Calculated properties

Formula; Space group; Case; Functional; Result
FeCo; -; slab cut parallel to the (010) plane, about 8 Å thick ({110} on the underlying cubic axes), with Ru for the outermost Fe; DFT-PBEsol; net magnetic moment μ 1.8 μ_B/atom
Ga2S3; Imm2; (100) facet, 9.1 Å film; SCAN; CBM depth below vacuum 4.0 eV